First-principles data

When PtAgF6 (R-3) is calculated with HSE06 hybrid DFT, the mean density of states in a window of roughly ±0.4 eV centred on E_F is 0.577 states/eV per atom.

We ran MACE-MPA-0 (machine-learned potential) on zirconium substituting for lanthanum (Zr_{La}) in La2Pd4GaAl3 (C222) (substituted fraction x = 1/6) (remark: doubtful) and found that its energy of substitution is 1.19 eV.